DFT results

[r²SCAN] Mg4SiGeO8 in Pmc21: average bond length from Ge to its 4 closest atoms = 1.760 Å
[HSE] CaSn2Ge2O9 in C2: average bond length from Ge to its 4 closest atoms = 1.813 Å, average bond length from Sn to its 4 closest atoms = 1.955 Å
[r²SCAN] Sc4Si3GeO14 in P1: average bond length from Ge to its 4 closest atoms = 1.736 Å
[r²SCAN] Si6CSn2Ge3 in C2: average bond length from Ge to its 4 closest atoms = 2.424 Å, average bond length from Sn to its 4 closest atoms = 2.556 Å